crystal & space group & system & theory & remark & result \\
\hline
Ba₃P₆O₆N₈ & P3̄, No. 147 & N_O & HSE06 & - & donor level (+/0) above Ev 0.06 eV; donor ionization energy (+/0) 5.97 eV; acceptor ionization energy (0/−) 1.33 eV; acceptor level (0/−) below Ec 4.69 eV \\
YSc3Se6 & P21/m & Y vacancy & r²SCAN with HSE06 band edges & - & acceptor ionization energy (0/−) 0.03 eV; acceptor level (0/−) below Ec 1.14 eV; transition level (−/3−) above Ev 0.41 eV; transition level (−/3−) below Ec 0.76 eV \\
calcium indium sulfide & Cccm, No. 66 & Hᵢ & r²SCAN with HSE06 band edges & further charges may be stable & transition level (+/−) above Ev 2.26 eV; transition level (+/−) below Ec 0.85 eV \\
BiSiSe₃ & R3̄, No. 148 & O_Se, in the growth that favours it most & r²SCAN+rVV10 with HSE06 band edges & further charges may be stable & formation energy with the Fermi level at midgap 2.00 eV \\
LaCoZn₂(001) slab & Cmcm, No. 63 & top layer Zn, then LaCo & r2SCAN & - & specific surface energy 1.17 J/m2 \\
BaSrPd2P2 & P-3m1 & (10-10) surface, ending in half a plane of BaSr over PdP & r2SCAN & - & Δz of surface Sr (positive away from the slab center) -0.31 Å; Δz of surface Ba (positive away from the slab center) -0.13 Å \\
CuPaSn₂S₅ & Cmc2₁, No. 36 & - & r²SCAN+rVV10 & - & E_exf (unrelaxed layer) 63.8 meV/Å^2; repeat distance per layer in the bulk 8.83 Å; shortest interlayer contact 3.21 Å \\
LaRu₃Si₂(101̄0) slab & P6/mmm, No. 191 & top layer half a plane of LaRu, then Si & r2SCAN & - & specific surface energy 2.15 J/m2 \\